Calculated properties

- Mo$_{3}$TiCN$_{3}$ (P3m1, No. 156), (0001) in-plane biaxial strain of +1.6%: vdW-DF-cx density of states N(E) averaged over approximately E$_{F}$ ± 0.2 eV 0.335 states/eV per atom, strain energy 11.35 meV/atom, mean in-plane stress σ$_{∥}$ (positive = tensile) 10.91 GPa
- Sc2TaAsN4 (P-6m2): PET-MAD-S 1.6 (machine-learned potential) (remark: without LO-TO splitting) maximum zone-center phonon frequency (no LO-TO splitting) 686 cm^-1
- LiAg7 (Fm-3m): GGA-PBE E$_{form}$ -0.07 eV atom⁻¹
- Au$_{2}$H$_{2}$PCl (Pm, No. 6): optB88-vdW (remark: doubtful) directionally averaged hole effective mass (harmonic mean) 0.221 m_0
- Nb$_{2}$Pd$_{3}$Se$_{8}$ (Pbam, No. 55), under an applied pressure of 1.5 GPa: GGA-PBEsol maximum first-shell bond length around palladium 2.521 Å, (V − V$_{0}$)/V$_{0}$ -5.060 %
- Ca3Zr3In2C2 (P-4m2): MACE-MPA-0 (machine-learned potential) E$_{form}$ -0.27 eV atom⁻¹
- InCu3O2 (R-3m), +3.6% biaxial strain in the (0001) plane, other dimensions held: r²SCAN strain energy 13.32 meV/atom, mean in-plane stress σ$_{∥}$ (positive = tensile) 3.707 GPa
- AlCu$_{2}$Ti (P4/mmm, No. 123): MACE-MPA-0 (machine-learned potential) (remark: doubtful: it relaxed to a cell whose proportions differ from the given one's by over 8%) min. optical phonon freq. at Γ (imag. as negative) 122.8 cm^-1